{"formula": "CoN", "sg": "F-43m, cubic", "case": "-4.5% uniaxial deformation along [110]", "xc": "r²SCAN", "cell volume per atom [Å³ per atom]": 9.3}
{"formula": "In5N2PAs2", "sg": "R3m, rhombohedral", "case": "+0.8% isotropic strain within the (0001) plane", "xc": "HISS", "cell volume per atom [Å³ per atom]": 22.0}
{"formula": "YHfSb", "sg": "I4/mmm", "xc": "r²SCAN+rVV10", "electronic density of states near the Fermi level (within about 0.4 eV) [states/eV per atom]": 0.874}
{"formula": "Cu2Ir", "sg": "C2/m, monoclinic", "xc": "SevenNet-0 (machine-learned potential)", "Hill shear modulus [GPa]": 50.54, "E_Hill [GPa]": 139.6, "Poisson's ratio (Voigt–Reuss–Hill average)": 0.381, "longitudinal wave speed cL in a polycrystal [km/s]": 4.377, "shear sound speed (polycrystalline) [km/s]": 1.922, "Debye temperature ΘD from the average sound velocity [K]": 275.3}